{"formula": "single In adatom on Si(100)-(2×1), with one OH and one H on each dimer, and every OH on the same side of the row", "xc": "r²SCAN+rVV10", "remark": "this method missed its lab check on metal adatoms", "adsorption energy from the free atom, in one structure with a surface group's bond to H opened [eV]": -1.095}